DFT results

Q: What does DFT-r2SCAN give for SnBaSi3O9 (P-6c2)?
A: The crystallographic density Dx is 4.12 g cm⁻³, the signed distance to the hull of all other phases (positive above) is -28 meV/atom and the cohesion energy is 6.10 eV atom⁻¹.

Task: estimate the DFT-r2SCAN result for RuGa15Cu16Se24S8 (P1).
Answer: largest atom-resolved magnetic moment 0.51 Bohr magnetons, Js 0.00 T and energy of the lowest non-ferromagnetic order relative to the ferromagnetic state -4 meV per magnetic atom